{"compound": "SrRuTeO6", "space_group": "P-31c", "method": "PBEsol+SOC", "magnetic moment per atom [μB per atom]": 0.22}
{"compound": "Ba2ZnAl", "space_group": "Imm2", "system": "-2.25% biaxial strain in the (100) plane", "method": "r2SCAN+SOC", "remark": "doubtful: the k-mesh, or the interpolation on it, may be too coarse", "D(E) averaged from about 0.2 eV below to about 0.2 eV above EF [states/eV per atom]": 0.790, "average Fermi velocity [10⁵ m/s]": 3.753}